First-principles data

diantimony tritelluride [R3̄m], at 4 GPa; PBE+D3; lowest optical phonon frequency at Γ (imaginary shown as negative): 63.56 cm^-1
rubidium trifluorocadmate [Pm3̄m], constrained to the CsCdF₃ lattice; PBE+D4; lowest optical phonon frequency at Γ (imaginary shown as negative): 50.79 cm^-1; mean high-frequency relative permittivity: 2.380; n_avg (long-wavelength limit, mean over directions): 1.543; signed birefringence (n_ε − n_ω): 0.000
Ru₅Co₄Ni [P4/mmm]; MACE-MPA-0 (machine-learned potential); lowest optical phonon frequency at Γ (imaginary shown as negative): 88.44 cm^-1
SrPbTi2O6 [I4mm]; MACE-MPA-0 (machine-learned potential); lowest optical phonon frequency at Γ (imaginary shown as negative): 39.66 cm^-1
TaNbN₂ [P6̄]; PET-MAD-S 1.6 (machine-learned potential); lowest optical phonon frequency at Γ (imaginary shown as negative): 159.5 cm^-1
Cd₂SeTe [P3m1], biaxially strained by -1.5% in the (112̄0) plane; Stillinger-Weber (force field); lowest optical phonon frequency at Γ (imaginary shown as negative): 62.60 cm^-1
CuZn₄O₅ [Imm2]; MACE-MPA-0 (machine-learned potential); lowest optical phonon frequency at Γ (imaginary shown as negative): 64.08 cm^-1
In₂PSb [P4̄m2], constrained to the In₂PAs lattice; r2SCAN; lowest optical phonon frequency at Γ (imaginary shown as negative): 31.51 cm^-1